DFT (PBEsol) gives ordered Ge0.5Si0.5SSe (C2, no. 5) (ε_[001] = -0.5%, uniaxial) a mean atomic volume of 24.5 Å3/atom.